Simulation summary

| Formula | Space group | Theory | Remark | Highest phonon wavenumber at q = 0 (without LO–TO splitting) [cm⁻¹] |
|---|---|---|---|---|
| PtScY | P6̄2m, #189 | PBEsol | without LO-TO splitting | 268 |
| Rh2ZnGe | P4/mmm | PBEsol | without LO-TO splitting | 235 |
| Ba5Sr4 | I4/mmm | PET-MAD-S 1.6 (machine-learned potential) | without LO-TO splitting | 88 |
| IrCs₂ClBr₅ | I4mm, #107 | PBEsol | without LO-TO splitting | 303 |
| Ag₂Au₈Sc | C2/m, #12 | PET-MAD-S 1.6 (machine-learned potential) | without LO-TO splitting | 210 |
| BiMoF₆ | R3̄, #148 | PET-OMat-S (machine-learned potential) | doubtful: it relaxed to a cell whose proportions differ from the given one's by over 8%; without LO-TO splitting | 566 |
| ScHf2N3 | P-3m1 | PET-OMat-S (machine-learned potential) | without LO-TO splitting | 510 |
| Pb3Sn2STe4 | R3m | PBEsol | without LO-TO splitting | 181 |
| Ge2Si7C | R3m | PET-OMAD-S (machine-learned potential) | without LO-TO splitting | 734 |
| AlGaPSb | Cm, #8 | MACE-MPA-0 (machine-learned potential) | without LO-TO splitting | 374 |
| Mn2Fe4Ni | R-3m | PBEsol | without LO-TO splitting | 309 |
| FeIrB | Fdd2 | PBEsol | without LO-TO splitting | 779 |
| Fe₇V₆ | R3̄m, #166 | PBEsol | doubtful; without LO-TO splitting | 394 |
| ZnPt₃V₂ | P4/mmm, #123 | MACE-MPA-0 (machine-learned potential) | without LO-TO splitting | 256 |
| WPdP₂ | P6₃/mmc, #194 | PBEsol | without LO-TO splitting | 393 |
| CoIr₂Ru | I4/mmm, #139 | PBEsol | without LO-TO splitting | 254 |
| Fe2PdNi | I4/mmm | PBEsol | without LO-TO splitting | 273 |
| Ru₃TiSc₂Si₃ | Amm2, #38 | PBEsol | without LO-TO splitting | 432 |
| ZnCd₄S₄Te | R3m, #160 | PET-OMAD-S+D3(BJ) (machine-learned potential) | without LO-TO splitting | 324 |
| Ir₅Cr | Cmmm, #65 | PBEsol | without LO-TO splitting | 251 |
| Mo₂NbTiN₄ | P6̄m2, #187 | MACE-MPA-0 (machine-learned potential) | without LO-TO splitting | 567 |
| Ni₃Pt₂Co₂ | C2/m, #12 | PBEsol | without LO-TO splitting | 258 |
| Sn₂Ni₄YLa | P6̄m2, #187 | PET-OMat-S (machine-learned potential) | without LO-TO splitting | 206 |
| Ru3Rh3Co2 | R-3m | PBEsol | without LO-TO splitting | 265 |
| Sc5CN4 | I4/m | PET-OMAD-S (machine-learned potential) | without LO-TO splitting | 580 |
| Al₃Cu₂Ag₃ | R3m, #160 | PET-MAD-S 1.6 (machine-learned potential) | without LO-TO splitting | 340 |
| Ni₄PtFe₂ | Cm, #8 | PET-OMat-S (machine-learned potential) | without LO-TO splitting | 263 |
| CaYCuTe3 | P21/m | PET-OMAD-S+D3(BJ) (machine-learned potential) | without LO-TO splitting | 203 |
| CuAu₈Ge₂ | C2/m, #12 | PBEsol | without LO-TO splitting | 184 |
| Ru2GeSi | Fm-3m | PET-OMat-S (machine-learned potential) | without LO-TO splitting | 265 |
| In₃IrCa₃Ge₂ | P6̄2m, #189 | PET-OMAD-S (machine-learned potential) | without LO-TO splitting | 202 |
| AsP₅ | Cm, #8 | PET-MAD-S 1.6+D3(BJ) (machine-learned potential) | without LO-TO splitting | 435 |